r2SCAN+rVV10 gives HfO2:Mg (Pca2₁, 3.12% cation-site substitution, 1.56% of O sites vacant for charge balance) ((111) film at -3% biaxial strain, one quasi-random Hf31MgO63 cell) a mean atomic charge of Mg from Bader analysis of 1.76 e, a mean atomic charge of Hf from Bader analysis of 2.72 e and a mean atomic charge of O from Bader analysis of -1.37 e. r2SCAN+rVV10 gives ZrO2 in the tetragonal P42/nmc structure with Mg replacing 6.25% of the cations, charge-balanced by vacancies on 3.12% of the O sites (clamped to the polar phase's (001) plane at 0% biaxial strain, in its own lowest orientation, one quasi-random Zr30Mg2O62 cell) (remark: the tetragonal cell is distorted, and is tetragonal only on average) a mean atomic charge of Mg from Bader analysis of 1.77 e, a mean atomic charge of Zr from Bader analysis of 2.69 e and a mean atomic charge of O from Bader analysis of -1.36 e.